crystal  space group  system  method  maximum local spin moment [μ_B]
BaMn2F6  P-31m, #162  using the PbMn2F6 cell parameters  PBEsol+U  4.659